Calculations on K2NbMo5S6 [Pm] with r2SCAN+rVV10, from the Fermi surface yield a mean plasma frequency of 1.92 eV.
With r2SCAN, from the Fermi surface, we obtain for intermetallic YMo2Al4 [I4/mmm, No. 139] a mean plasma frequency of 3.53 eV.
With r2SCAN, from the Fermi surface, we obtain for ScW2C [I4/mmm] a mean plasma frequency of 4.67 eV.
With r2SCAN+rVV10, from the Fermi surface, we obtain for lutetium zirconium antimonide (Lu2ZrSb2) [P4/nmm, No. 129] a mean plasma frequency of 3.21 eV.
With PBEsol, from the Fermi surface, we obtain for Zr2Rh [P6222] a mean plasma frequency of 1.77 eV.
With r2SCAN+rVV10, from the Fermi surface, we obtain for barium actinium gold silicide (Ba2AcAu3Si3) [P-6m2, No. 187] a mean plasma frequency of 3.88 eV.
With r2SCAN, from the Fermi surface, we obtain for yttrium ruthenium silicide (YRuSi) [Pnma, No. 62] a mean plasma frequency of 2.97 eV.
Calculations on intermetallic Pt3HgIn2 [P6/mmm, No. 191] with r2SCAN+rVV10, from the Fermi surface yield a mean plasma frequency of 5.60 eV.
Calculations on hafnium rhenium silicide (HfReSi) [P-62m, No. 189] with r2SCAN+rVV10, from the Fermi surface yield a mean plasma frequency of 2.37 eV.
Calculations on intermetallic Y3In5 [Cmcm, No. 63] with r2SCAN, from the Fermi surface yield a mean plasma frequency of 3.12 eV.
Calculations on cesium rhodium bismuth arsenide (Cs3Rh6Bi2As4) [I4/mmm, No. 139] with r2SCAN, from the Fermi surface yield a mean plasma frequency of 3.03 eV.
Calculations on TaIr [P4/mmm] with PBE, from the Fermi surface yield a mean plasma frequency of 7.42 eV.
Calculations on La3Cd2C [P4132] with r2SCAN, from the Fermi surface yield a mean plasma frequency of 1.96 eV.
With r2SCAN, from the Fermi surface, we obtain for intermetallic Y3Ni4Ga7 [Immm, No. 71] a mean plasma frequency of 3.90 eV.
With r2SCAN, from the Fermi surface, we obtain for NiP3 [Im-3] a mean plasma frequency of 2.67 eV.
With PBE, from the Fermi surface, we obtain for yttrium zirconium germanide (Y4ZrGe3) [P-31m, No. 162] a mean plasma frequency of 1.96 eV.